Computed values

We ran r2SCAN on Yb2SiO4 in C2/m and found that its net moment is 0.0 μB per atom.

When RbNb2O4 in Cmm2 is calculated with r2SCAN, the largest atomic moment is 0.13 μB, the magnetisation is 0.05 T, the size of the spin polarisation at Fermi level is 67 % and the lead of parallel spins over the best other order is 11.8 meV per magnetic atom.

We ran r2SCAN+U on orthorhombic FeSnO2F2 in Pmn21, orthorhombic and found that its largest atomic moment is 3.42 μB, its magnetisation is 0.00 T and its lead of parallel spins over the best other order is -10 meV per magnetic atom.

We ran PBE on NaAu (sodium auride) in Fd-3m and found that its energy of formation is -0.3 eV per atom.

When NiZrB<sub>4</sub> in P-62m is calculated with PBE, the volume is 9 Å³ per atom.

When In<sub>2</sub>BiKO<sub>6</sub> in C2/m is calculated with r2SCAN, the calculated band gap is 2.1 eV.

We ran r2SCAN+U+rVV10 on Fe<sub>2</sub>Pb<sub>5</sub>O<sub>7</sub>Cl<sub>2</sub> in I4/mmm and found that its density is 8.15 g/cm³ and its energy above competing phases is 42 meV/atom.

We ran PBE on Be<sub>3</sub>Tc in P6<sub>3</sub>/mmc and found that its density is 5.40 g/cm³, its cohesive energy is 4.71 eV/atom and its states at Fermi level is 0.58 per eV per atom.